compound; space group; case; theory; remark; result
InGaZnO4; P2/m; Cr on Ga's site, with its cations ordered, net spin 1 μB at charge +2 and 2 μB at charge +1; DD-r2SCAN; such barriers missed their lab check, and real ones can be far lower; "classical electron trapping barrier from configuration-coordinate potential energy curves, defect charge +2 before capture 1.10 eV; Marcus activation energy for electron capture by the defect in charge state +2 1.22 eV; hole capture barrier Eb (classical, CCD, initial charge state q = +1) 0.05 eV; nonradiative hole capture barrier in the Marcus approximation, charge state +1 before capture 0.05 eV"
bixbyite In2O3; Ia-3; Cr on In's site, on the In site with 6 O neighbours at a mean 2.19 Å, net spin 1 μB at charge +2 and 2 μB at charge +1; DD-r2SCAN; "the host also self-traps holes; from an extrapolated curve; such barriers missed their lab check, and real ones can be far lower"; "hole capture barrier Eb (classical, CCD, initial charge state q = +1) 0.03 eV; nonradiative hole capture barrier in the Marcus approximation, charge state +1 before capture 0.04 eV"